First-principles data

Crystal  Symmetry  Method  Ta-site bond length averaged over the 7 nearest neighbours [angstrom]
tantalum titanium silicide TaTi3Si4  Pm, #6  DFT (r2SCAN)  2.640